DFT results

amorphous Ga-Zn oxide (Ga:Zn = 1:1), O atom (bonded to 1 Ga and 2 Zn; 3.55 Å from the defect) at interstitial H (charge +1; as a hydroxyl; nearest metals Ga at 2.4 Å, Zn at 2.6 Å, Ga at 2.7 Å, Zn at 2.9 Å and Ga at 3.1 Å) | LAK on r²SCAN geometries (remark: such values missed their lab check; a learned potential made the glass) | electric quadrupole coupling constant C_Q of the O-17 nucleus: 2.37 MHz